With N12-SX, we obtain for Sr₂ZrPtO₆ in I4/m a theoretical bandgap of 3.6 eV.

Calculations on Au₆Pd₂Sn₃Sb in Pmm2 with vdW-DF-cx yield a theoretical bandgap of 0.0 eV.

With r²SCAN, we obtain for Sr₂FePtO₆ in R3̄ (lattice fixed to that of Ca₂FePtO₆) a mean distance to the closest neighbouring atom of 2.029 Å and a mean Sr-site bond distance (CN = 3) of 2.491 Å.

Calculations on TiVO₄ in I4̄m2 (ε_biax = +1.5% in the (001) plane) with LAK yield a total magnetic moment per atom of 0.2 μ_B/atom.

Calculations on Mg₂SnZnO₄ in P2/m (external pressure of 4 GPa) with TM yield a theoretical min. direct gap of 1.114 eV.

With GGA-PBEsol, we obtain for Zr₃C₄ in Immm (lattice fixed to that of Zr₃B₄) an average DOS within approximately ±0.2 eV of the Fermi level of 0.352 states/eV per atom.

Calculations on In3AlP2Sb2 in Amm2 with HSE06 yield a theoretical bandgap of 0.7 eV.

With GFN1-xTB (tight binding), we obtain for Nb2WMoSe8 in Pmm2 (remark: doubtful: it relaxed to a cell whose proportions differ from the given one's by over 8%) an average volume per atom of 19 Å3/atom.

Calculations on BaLi₄Sb₂ in R3̄m with r²SCAN yield an average volume per atom of 25 Å3/atom.

Calculations on HfReS2Se2 in P-3m1 with HSE06 yield a largest local magnetic moment (spin contribution) of 2.339 μB.

With LDA, we obtain for CaIn₃ in Pm3̄m an average volume per atom of 24 Å3/atom.

Calculations on Ti2WCo6Ni3 in R3m with r²SCAN yield a compression modulus of 251 GPa.

Calculations on LaPdCuZn in R3m (ε_biax = -0.5% in the (0001) plane) with mBEEF yield an average DOS within approximately ±0.2 eV of the Fermi level of 0.571 states/eV per atom and an average Fermi velocity of 5.232 10⁵ m/s.

With SCAN, we obtain for Au₂CdGeS₄ in Amm2 an average DOS within approximately ±0.2 eV of the Fermi level of 0.174 states/eV per atom.

With GGA-PBEsol, we obtain for Fe₂InN in P6₃/mmc an elastic tensor component C13 of 110.3 GPa, an elastic tensor component C33 of 278.9 GPa, an elastic tensor component C44 of 69.85 GPa, a largest local magnetic moment (spin contribution) of 0.845 μB, a νH of 0.305 and an isotropic aggregate VP of 5.842 km/s.

With HSE06, we obtain for GaB5P6 in P3m1 a theoretical bandgap of 0.0 eV.